Calculated properties

We ran r²SCAN on r²SCAN+rVV10 cells on amorphous GeSe (remark: a learned potential made the glass) and found that its static dielectric constant is 15.19 and its electronic dielectric constant is 8.98.
We ran rev-vdW-DF2 on SiH3Cl adsorbed on Si-terminated hexagonal MoSi2(10-11) (remark: this method missed its lab check) and found that its ΔE_ads (negative for stable adsorption) is -0.35 eV and its ΔE_form with SiH4, HCl and H2 gases as the energy reference is -1.10 eV.
We ran optB86b-vdW on an AbA BaB-stacked van der Waals heterostructure of monolayer MoSSe (S-Mo-Se, S side down) on monolayer WSe2 (sites labeled bottom to top, uppercase for anions and lowercase for cations, strained to the same lattice parameter) (remark: not checked against measurements) and found that its calculated band gap is 0.67 eV.
We ran HSE06-D3(BJ)//r²SCAN+rVV10 on the reaction O-H* + MoO2Cl2 → O-MoO2Cl* + HCl at a full inhibitor layer of benzotriazole (bound by benzotriazole + OH* → C6H4N3* + H2O; 3.6 per nm²) on amorphous Al2O3 with 7.2 OH per 100 Å² of surface (in-plane cell area 1.11 nm²) (remark: not checked against measurements; one patch of a glass that a learned potential made; the slab has a lower form) and found that its TS energy relative to separated reactants is 1.04 eV, its activation energy from the adsorbed state is 1.64 eV, its energy change of reaction from isolated reactants to adsorbed products is 0.50 eV and its ΔE, separated reactants → separated products is 0.97 eV.